DFT results

freestanding Hf0.5Zr0.5O2 membrane with (001) faces and 8 cation layers, derived from the polar oIII polymorph (Pca2_1), [001] polar axis, Hf and Zr on alternating atomic planes, pristine surfaces identified by the unrelaxed slab's polarization
functional: r²SCAN+rVV10
remark: not checked against measurements; the film left that phase as it relaxed, and what it became depends on the search
average bond length of 2-fold coordinated O at the positive polar surface: 2.02 Å
mean QTAIM charge of O with 2 nearest-neighbour cations at the polarisation's positive face: -1.27 e
average bond length of 3-fold coordinated O at the positive polar surface: 2.09 Å
mean QTAIM charge of O with 3 nearest-neighbour cations at the polarisation's positive face: -1.32 e